Simulation summary

Crystal; Space group; Case; Theory; Result
ScLaB2O6; R-3, No. 148; ε_[11-20] = +1.5%, uniaxial; vdW-DF-C09; "total energy per atom referenced to zero strain 1.266 meV atom⁻¹; longitudinal stress in uniaxial tension (+) or compression (−) 2.391 GPa"
MgGeN2; R3m, No. 160; ε_biax = +1.5% in the (0001) plane, all other strains zero; PBEsol; "total energy per atom referenced to zero strain 5.508 meV atom⁻¹; average in-plane normal stress (+ tensile, − compressive) 4.946 GPa"
As2Se3; -; free-standing 2D crystal, -1.6% uniaxial strain along the shortest lattice vector; PBEsol; "total energy per atom referenced to zero strain 0.463 meV atom⁻¹; 2D uniaxial stress σ (positive in tension) -0.194 N/m"
chalcopyrite CdGeP2; I-42d, No. 122; under uniaxial strain of +1.5% in the [100] direction, other dimensions fixed; PBEsol; "total energy per atom referenced to zero strain 1.591 meV atom⁻¹; longitudinal stress in uniaxial tension (+) or compression (−) 1.630 GPa"